First-principles data

| crystal | space group | system | functional | remark | formation enthalpy [eV per atom] | expt. |
|---|---|---|---|---|---|---|
| tetragonal Al3 Nb1 Ni2 | P4/mmm | - | DFT-r2SCAN | - | -0.60 | - |
| monoclinic Au1 Pd2 Sn4 | C2/m | - | PET-OMat-S (machine-learned potential) | - | -0.34 | - |
| tetragonal Ga2 Ge1 Mg1 N4 | I-42m | - | DFT-r2SCAN | - | -0.67 | - |
| orthorhombic Ag4 Al1 Au1 | Cmmm | - | DFT-PBEsol | - | -0.12 | - |
| tetragonal Br3 Cl1 H4 Yb4 | I4mm | - | DFT-HSE06 | - | -1.48 | - |
| orthorhombic Mg6 S5 Se1 Te2 Zn2 | Fmm2 | - | PBEsol+D3(BJ) | doubtful: it includes the strain energy of another functional's geometry | -1.09 | - |
| orthorhombic Mo3 Nb1 V1 | Cmcm | - | r2SCAN+D3(BJ)-ATM | - | -0.10 | - |
| tetragonal Au2 Zr1 | I4/mmm | - | DFT (LDA) | doubtful: it includes the strain energy of another functional's geometry | -0.67 | - |
| hexagonal At2 Pb1 | P6_3mc | two-dimensional (2D) nanosheet, 1-layer | DFT-PBEsol | doubtful: it includes the strain energy of another functional's geometry | -0.64 | - |
| Zr3Pt4As4 | I-42m | - | DFT-PBEsol | - | -0.81 | - |
| monoclinic C1 La2 N1 Ni4 Sb2 | C2/m | - | BEEF-vdW | - | -0.48 | - |
| tetragonal Ru1 Ta2 | P4/mmm | - | DFT-HSE06 | doubtful: it includes the strain energy of another functional's geometry | -0.41 | - |
| orthorhombic ZnAs2 (zinc diarsenide) | Pna2_1 | - | DFT-HSE06 | doubtful: it includes the strain energy of another functional's geometry | -0.24 | ZnAs2 (P21/c): formation enthalpy = -10 kcal/mol (298 K) |
| tetragonal ZrTe (zirconium monotelluride) | P4/nmm | - | HSE06+D3(BJ) | doubtful: it includes the strain energy of another functional's geometry | -1.08 | - |
| monoclinic Ba1 Co1 O8 Te2 | C2/m | - | DFT-HSE06 | - | -1.35 | - |
| Co5Pd3 | P3m1 | - | BEEF-vdW | doubtful: it includes the strain energy of another functional's geometry | 0.10 | - |